First-principles data

## the aqueous cleavage of the Ge-Sn bond of GeH3-SnH3 (a cluster model of GeSn) by water, 3 further explicit waters, in pure water, direct path with no adduct
DLPNO-CCSD(T)/CBS//B3LYP-D4 plus ωB97M-V/SMD solvation results
remark: this method missed its lab check
Gibbs energy change ΔG for forming the prereaction complex from the separated reactants at 25 °C: 22.5 kJ/mol
ΔG(INT) relative to isolated reactants (bond cleaved, new group on central atom, T = 25 °C): 145.1 kJ/mol
ΔG‡(TS2, H transfer) measured from the separated reactants at 25 °C: 148.9 kJ/mol
Gibbs energy ΔG of the post-reactive complex relative to the reactants at infinite separation (25 °C): 56.9 kJ/mol

## amorphous multicomponent oxide with In, Ga and Zn cations in a mole ratio of 2:1:1, O atom (neighbours Ga at 1.86 Å (which has 5 O), Zn at 1.87 Å (4 O), In at 2.05 Å (5 O); 2.51 Å from the defect) at an O vacancy (charge +2; the missing O was bonded to 2 In and 2 Zn; nearest metals Zn at 2.2 Å, Zn at 2.4 Å, In at 2.5 Å, In at 2.7 Å and Ga at 2.9 Å), broadening = 1 eV, energy calibrated to expt. ZnO peak
r2SCAN with a full core hole results
remark: such values missed their lab check; a learned potential made the glass; includes a lasting rearrangement of the glass
photon energy at which the O K-edge absorption cross section first reaches 0.25 Mb: 531.55 eV
O K-edge XAS centroid (528–548 eV): 539.03 eV
E$_{peak}$ (O K-edge XAS, peak 1 of 5): 533.4 eV
O K-edge photoabsorption peak location (no. 2 of 5): 535.5 eV
O K-edge XANES peak position (peak 3 of 5): 538.1 eV
photon energy of the 4th of 5 absorption maxima at the oxygen K edge: 541.8 eV

## SiH3(NEt2) adsorbed on bare W(110), coverage 0.88 × 10¹⁴ cm⁻², molecular state
vdW-DF2 results
remark: the same calculation in r2SCAN+rVV10 missed its lab check
ΔE$_{ads}$ (negative means binding): -1.91 eV

## amorphous In-Ga-Zn oxide (In:Ga:Zn = 1:4:1), O atom (bonded to 2 Ga and 1 Zn; 2.87 Å from the defect) at an O vacancy holding one H (charge +1; as H on metal; the missing O was bonded to 3 Ga; nearest metals Ga at 1.8 Å, Ga at 2.3 Å, Ga at 2.8 Å, Ga at 3.0 Å and Ga at 3.1 Å)
r²SCAN results
remark: not checked against measurements; a learned potential made the glass; without the cell's charged background, about 0.2 eV higher per unit of positive charge; with the core hole its sign may differ
initial-state contribution to the O 1s binding energy shift from the average over O atoms in the defect-free film: 0.10 eV
initial-state O 1s core-level shift (CLS) from the same atom's binding energy in the pristine structure: -0.01 eV

## OSG (SiCOH) with a Si-CH$_{2}$-Si to Si-O-Si ratio of 1:3 (Si$_{32}$C$_{16}$O$_{48}$H$_{32}$ cell), reaction Si-C + HF → Si-F + H-C of one molecule with one Si-C bond, scission of a representative 1.86 Å bond, with 2 O and 2 C around the attacked silicon and 2 H and 2 Si around the leaving carbon, whose other bonds lie 108°, 110° and 118° from it
PBE0-D3(BJ) on r2SCAN+rVV10 geometries results
remark: the glass is a bond-switching model
computed E$_{g}$ (Γ point, unreacted cell without the molecule): 7.01 eV
computed E$_{g}$(Γ) of the cell in the reactant complex: 7.04 eV
computed E$_{LUMO}$ − E$_{HOMO}$ at Γ for the TS cell: 7.04 eV
computed Γ-point band gap of the product supercell: 7.06 eV

## layer of P adatoms on the Al-terminated (100) surface of RuAl, 1.07 nm² surface supercell
optB88-vdW//rev-vdW-DF2 results
remark: not checked against measurements
E$_{f}$ per adsorbate at 0.9 nm⁻² (average, referenced to PH$_{3}$(g) and H$_{2}$(g)): -1.29 eV
E$_{f}$ per adsorbate at 3.7 nm⁻² (average, referenced to PH$_{3}$(g) and H$_{2}$(g)): -1.11 eV
E$_{f}$ per adsorbate at 5.6 nm⁻² (average, referenced to PH$_{3}$(g) and H$_{2}$(g)): -0.84 eV
E$_{f}$ per adsorbate at 9.3 nm⁻² (average, referenced to PH$_{3}$(g) and H$_{2}$(g)): -0.57 eV
E$_{f}$ per adsorbate at 11.2 nm⁻² (average, referenced to PH$_{3}$(g) and H$_{2}$(g)): -0.48 eV
E$_{f}$ per adsorbate at 13.0 nm⁻² (average, referenced to PH$_{3}$(g) and H$_{2}$(g)): -0.46 eV

## rutile TiO2 (P42/mnm), interstitial W
G₀W₀@r2SCAN + r2SCAN relaxation energies results
remark: a lower state may be missing; spin-orbit coupling matters here, and is left out; less sure for a partly filled d or f shell; the host's gap is unsure; not converged with the cell's size; not checked against measurements
(+1/0) CTL above the VBM: 2.77 eV

## hydrogen-occupied oxygen vacancy (one H) in a-In-Ga-Zn-O, metal atomic ratio In:Ga:Zn = 4:2:3, Fermi level at E$_{c}$, μ referenced to ½E[O$_{2}$] and ½E[H$_{2}$]
DD-PBE0 results
remark: a learned potential made the glass; not checked against measurements; some of its traps are shallow in r2SCAN, and may ionise in a larger cell
σ(E$_{f}$) over sites, q = -1: 0.47 eV

## clean copper (111) surface, reaction HfCp2Me2 → Hf(C5H5)2Me* + Me* (HfCp2Me2 = bis(cyclopentadienyl)dimethylhafnium), 0.88 nm² surface unit cell
optB88-vdW//r2SCAN+rVV10 results
remark: not checked against measurements
E(adsorbed products) − E(separated reactants): -0.58 eV

## initially bare bixbyite In2O3(111), after replacing 10.1 O per nm² by 2 F each, reaction O(surface) + 2 HF(g) → 2 F(surface) + H2O(g), 1.78 nm² cell
RPBE//r2SCAN+rVV10 results
remark: not checked against measurements; a rebuilt layer, which a real surface needn't reach
mean reaction energy between zero coverage and this coverage: -0.83 eV
average reaction energy from 6.8 per nm² to this coverage: -0.43 eV

## SiC (P6$_{3}$mc), Ge substituting for C at the (0001) stacking fault, (4,1) in Zhdanov notation,, polytype 4H, Zhdanov indices listed towards the silicon face, defect charge 0, with respect to its h site in the unfaulted crystal
r2SCAN (VASP) results
remark: not checked against measurements
site energy at 0.3 Å from the fault center toward the anion face (cubic stacking): 0.019 eV
E$_{seg}$ (cubic stacking, 2.2 Å from the fault midplane toward the cation face): -0.003 eV
site energy at 2.8 Å from the fault center toward the anion face (cubic stacking): 0.005 eV
site energy at 4.7 Å from the fault center toward the cation face (hexagonal stacking): -0.017 eV
E$_{seg}$ (cubic stacking, 9.8 Å from the fault midplane toward the cation face): 0.000 eV

## gaseous InMe3(NCMe)⁻, doublet, anion of: (acetonitrile)trimethylindium
ωB97X-D3(BJ) results
zero-point energy correction: 4.061 eV